When Li3AlGeO5 (Pna21) is calculated with r²SCAN+rVV10, the average volume per atom is 10 A^3/atom.
When a (111)-oriented tetragonal NiIr14 surface (P42/mnm, No. 136) (spin polarisation off) is calculated with r2SCAN meta-GGA (remark: perhaps lowered by a distortion), the surface energy per unit area is 1.8 J/m2.
We ran r²SCAN+rVV10 on a (110)-oriented orthorhombic CaPdPb surface (Pnma, No. 62) and found that its electron work function is 3.6 eV.
We ran r2SCAN meta-GGA on hexagonal Fe3InGe2 (P6/mmm, No. 191) and found that its B0 is 118 GPa.
When monoclinic Sr2ZnAsN (P21/m, No. 11) is calculated with the study of doping limits (r²SCAN, against HSE06's band edges), the depth of the n-type pinning level below the bottom of the conduction band is -0.09 eV and the p-type doping limit above the VBM is -0.10 eV.
When Co5Fe3(PO4)6 (P-1) is calculated with r²SCAN+U, the B0 is 124 GPa.
We ran the RPA on the rivals' mixture (on r²SCAN's orbitals) on tetragonal MgBeTe2 (I-42d, No. 122) and found that its energy above the mixture of competing phases (RPA) is 39 meV/atom.
When a (100)-oriented orthorhombic Ni5RhIn3Ge3 surface (Pmm2, No. 25) is calculated with the study of adsorption in BEEF-vdW (on RPBE's structures), the BEEF-vdW ensemble uncertainty in the H adsorption energy is 0.09 eV, the BEEF-vdW ensemble uncertainty in the S adsorption energy is 0.27 eV and the spread of the difference between the H* and S* binding energies across the BEEF-vdW ensemble is 0.22 eV.
When cubic Th3NbC4 (Pm-3m, No. 221) is calculated with r²SCAN+rVV10, the B0 is 162 GPa.
We ran HSE06 hybrid DFT on triclinic SnTe7S8O32 (P1, No. 1) and found that its average volume per atom is 15 A^3/atom.
When a (100)-oriented tetragonal NaLaPb2 surface (P4/mmm, No. 123) is calculated with r2SCAN meta-GGA, the surface energy per unit area is 0.5 J/m2.
We ran r2SCAN meta-GGA on tetragonal La2ScSi2 (P4/mbm, No. 127) (remark: the magnetic order is undecided) and found that its maximum local moment m_max is 0.15 Bohr magnetons, its magnetic polarization J is 0.04 T, its abs(P(EF)) is 10 % and its min(E_non-FM) − EFM is 3 meV per magnetic atom.
We ran r²SCAN+rVV10 on a (0001)-oriented hexagonal ZnTiO3 surface and found that its semilocal electron affinity χ = E_vac − EC is 3.21 eV and its semilocal ionization energy is 6.67 eV.
We ran r2SCAN meta-GGA on orthorhombic Sr2CuSi3 (Fmmm, No. 69) and found that its enthalpy of formation is -0.5 eV per atom.
When kesterite-type Cu2MgSnSe4 is calculated with r2SCAN meta-GGA, the crystal density is 5.07 g/cc, the signed distance to the hull of all other phases (positive above) is 21 meV/atom and the cohesive energy is 3.47 eV per atom. When Cu2MgSnSe4 (tetragonal, I-42m) is measured, the density is 5.197 g/cm³ (polycrystal, calculated from X-ray cell).
When hexagonal BaPd3Cu2 (P6/mmm, No. 191) (face: (0 0 1)) is calculated with r2SCAN meta-GGA, the average surface energy of the equilibrium crystal shape is 1.26 J/m2, the Wulff area fraction of the main facet family is 28 %, the flatness of the Wulff polyhedron is 1, the elongation of the equilibrium morphology is 1.17, the sphericity of the equilibrium crystal shape is 0.98 and the E_form (5 nm NP) is -0.207 eV per atom.